Simulation summary

The (110) surface of TiW4 [I4/m] (5.0 Å film) was studied in MS-PBEl, where its vacuum work function equals 4.0 eV. LiY3 [P63/mmc, hexagonal] was studied in DFT (PBEsol), where its density of states N(E) averaged over approximately EF ± 0.4 eV equals 1.639 states/eV per atom. Within DFT (r2SCAN), Au at the W position (AuW) in CW2 [P-31m, trigonal] (1 in every 18 substituted) is found to have a density of states N(E) averaged over approximately EF ± 0.4 eV of 0.453 states/eV per atom. I at the Te position (ITe) in WC-type TeZr (1 in every 18 substituted) was studied in optB88-vdW (remark: doubtful: it includes the strain energy of another functional's geometry), where its substitution energy E_sub equals 1.1 eV. A neutral Ta-on-W antisite defect (TaW) in S4TaW [Pmmn, orthorhombic] (vs. pure elements, 24 atoms/cell) was studied in r2SCAN+SOC (remark: doubtful: it includes the strain energy of another functional's geometry), where its formation enthalpy equals -0.8 eV. B19 IrW was studied in DFT (PBEsol), where its density of states N(E) averaged over approximately EF ± 0.2 eV equals 0.608 states/eV per atom and its mean magnitude of the group velocity on the Fermi surface equals 5.886 10⁵ m/s. TaRhSi [Pnma] was studied in TPSS, where its density of states N(E) averaged over approximately EF ± 0.4 eV equals 0.343 states/eV per atom. Within CAM-B3LYP, Co substituting for Ta in Ta2VO6 [P42/mnm] (1 in 8) (remark: not the ground state; doubtful) is found to have a calculated largest spacing between adjacent energy levels near the Fermi level of 4.301 eV. Within DFT (r2SCAN), In at the Ge position (InGe) in Ge3N8Si3 [R3, rhombohedral] (1 in every 6 substituted) is found to have a substitution energy E_sub of 2.6 eV. HfIn2 [I41/amd, tetragonal] was studied in WC, where its calculated Eg equals 0.0 eV. A (10-10) slab of Ga3Rh4Sc [R-3m, rhombohedral] (5.0-Å-thick slab) was studied in DFT (r2SCAN), where its density of states N(E) averaged over approximately EF ± 0.2 eV equals 0.564 states/eV per atom. Ca2SnTe3 [C2/m] was studied in GW (G₀W₀@r2SCAN), where its calculated largest spacing between adjacent energy levels near the Fermi level equals 1.682 eV and its calculated E_gap (HOMO-LUMO) equals 1.682 eV. Ga2InN6ScY2 [Amm2, orthorhombic] was studied in DFT (r2SCAN), where its V/N equals 14 Å^3/atom. Within DFT (LDA), a two-dimensional structure of HfSeTe3Zr [Cm, monoclinic] (2-layer-thick film) (remark: doubtful) is found to have a vacuum work function of 5.1 eV. Within DFT (r2SCAN), the (100) surface of Fe2IrRh6 [C2/m] (12.4 Å film) (remark: doubtful: it includes the strain energy of another functional's geometry) is found to have a surface formation energy of 2.3 J m⁻². Ga at the Sn position (GaSn) in CrSe4SnZn [Imma, orthorhombic] (1 in every 4 substituted) was studied in MACE-MPA-0 (machine-learned potential), where its substitution energy E_sub equals -0.5 eV. Within PET-OMat-S (machine-learned potential), Cu substituting for Ag (6-fold site) in Ag5Se4 [I4/m] (1 in 15) is found to have a substitution energy E_sub of -0.1 eV. Within SevenNet-l3i5+D3(BJ) (machine-learned potential), InO8Sc4Tl3 [Pm, monoclinic] is found to have a V/N of 18 Å^3/atom. Within DFT (r2SCAN), Sn at the Ga position (SnGa) in GaNiTa [P31m, trigonal] (1 in every 9 substituted) is found to have an a of 6.348 Å, a c-axis lattice parameter of 3.695 Å, a doped-site bond distance d_avg, averaged over the 4 nearest neighbours of 2.492 Å and a relative change in volume per atom of 1.829 %. A neutral vacancy on the Si sublattice (VSi) in GaPt4Si [P4/mmm, tetragonal] (vs. pure elements, 24 atoms/cell) was studied in MACE-MPA-0 (machine-learned potential), where its formation enthalpy equals 3.0 eV. Within DFT (r2SCAN), a (100) slab of GeNi5 [C2/m, monoclinic] (7.4-Å-thick slab) is found to have an average nearest-neighbor distance of 2.390 Å, a distance between the top and bottom atomic planes of the slab of 5.954 Å and a shortest nearest-neighbor distance of 2.349 Å. Within hybrid DFT (HSE06), Te substituting for Pt in PtN2 [Pa-3] (1 in 8) (remark: doubtful: it includes the strain energy of another functional's geometry) is found to have a substitution energy E_sub of 4.7 eV. Within DFT (r2SCAN), a (0001) slab of Co2CuSc4 [R-3m, rhombohedral] (21.1-Å-thick slab) is found to have a surface formation energy of 1.1 J m⁻². Within DFT (r2SCAN), Al2AsIn2P3 [Cm, monoclinic] is found to have an a of 7.012 Å, a b of 4.049 Å, a c-axis lattice parameter of 13.50 Å, a density ρ of 3.973 g/cm³, an average nearest-neighbor distance of 2.443 Å and a mean separation ⟨d⟩ between arsenic and its 4 closest neighbors of 2.532 Å. Within RS-DDH, As substituting for O (site 6 of 7) in Zn2SeMoO7 [P21] (1 in 28) is found to have a calculated largest spacing between adjacent energy levels near the Fermi level of 2.935 eV, a calculated E_gap (HOMO-LUMO) of 2.935 eV, a net magnetic moment of the simulation cell (spin only) of 1 Bohr magnetons and a maximum spin magnetic moment on a single atom of 0.418 Bohr magnetons. Au8ScTa [P4/m, tetragonal] was studied in DFT (r2SCAN), where its density of states N(E) averaged over approximately EF ± 0.4 eV equals 0.349 states/eV per atom, its polycrystalline shear modulus in the Voigt-Reuss-Hill approximation equals 42.98 GPa, its modulus of elasticity (Hill average) equals 118.4 GPa, its ΔH_mix relative to TaAu4 (I4/m) and ScAu4 (I4/m) equals -24.99 meV per atom, its Poisson's ratio (Hill) equals 0.378 and its polycrystalline longitudinal sound velocity equals 3.574 km s⁻¹. A neutral Re interstitial in PbReF6 [R-3] (32-atom cell) was studied in BEEF-vdW, where its calculated largest spacing between adjacent energy levels near the Fermi level equals 0.731 eV and its calculated E_gap (HOMO-LUMO) equals 0.731 eV. A (110) slab of Fe4Hf5Mo [P4/mmm, tetragonal] (6.6-Å-thick slab) was studied in DFT (PBEsol), where its net magnetic moment μ equals 0.3 Bohr magnetons per atom. A (110) slab of HfIn4Pd5 [P4/mmm, tetragonal] (9.4-Å-thick slab) was studied in hybrid DFT (HSE06) (remark: doubtful: it includes the strain energy of another functional's geometry), where its surface formation energy equals 1.0 J m⁻². CoPd2Sb8 [P-1, triclinic] was studied in DFT (r2SCAN), where its a equals 5.578 Å, its b equals 6.599 Å, its c-axis lattice parameter equals 7.511 Å, its density ρ equals 7.966 g/cm³, its average nearest-neighbor distance equals 2.608 Å and its mean shortest distance from Sb to any other atom equals 2.597 Å. A (110) slab of Al2AuSc3 [P4/mmm, tetragonal] (9.6-Å-thick slab) was studied in DFT (PBEsol), where its density of states N(E) averaged over approximately EF ± 0.2 eV equals 0.895 states/eV per atom. Within LDA (VWN), Cu2Ag2Al3 [P1] is found to have a density of states N(E) averaged over approximately EF ± 0.4 eV of 0.304 states/eV per atom.